Computed values

Calculations on an ordered monolayer of the carboxylic acid C11H5F17O2 (R-COOH → RCOO* + H*, R = 1H,1H,2H,2H-perfluorodecyl, H* on a surface anion) on (001) face of bare monoclinic ZrO2 (2.48 × 10¹⁴ molecules/cm², 2 per cell) with r²SCAN+rVV10 on rev-vdW-DF2 geometries (remark: this kind of calculation missed its lab check; such changes were mostly too negative; the surface may rebuild to a lower form; includes a rearrangement of the surface) yield a change in work function on coating (the step in the vacuum level, with no band bending) of -0.38 eV.
With rev-vdW-DF2, we obtain for an ordered monolayer of the carboxylic acid C13H23F3O2 (R-COOH → RCOO* + ½ H2, R = 12,12,12-trifluorododecyl) on clean Rh(111) (3.22 × 10¹⁴ molecules/cm², 1 per cell) (remark: this kind of calculation missed its lab check; such changes were mostly too negative) a change in work function on coating of -0.79 eV.
Calculations on an ordered monolayer of the alcohol C18H38O (R-OH → RO* + ½ H2, R = octadecyl) on bare Al(111) (4.15 molecules per nm², 2 per cell) with BEEF-vdW on rev-vdW-DF2 geometries (remark: this kind of calculation missed its lab check; such changes were mostly too negative; a thicker slab binds a little more weakly) yield a change in work function on coating of -0.74 eV.
With optB88-vdW on rev-vdW-DF2 geometries, we obtain for an ordered monolayer of the alcohol C10H5F17O (R-OH → RO* + ½ H2, R = 1H,1H,2H,2H-perfluorodecyl) on clean Pt(111) (3 × 10¹⁴ molecules/cm², 1 per cell) (remark: this kind of calculation missed its lab check; such changes were mostly too negative; noisy by about 0.05 eV) a change in work function on coating of -0.29 eV.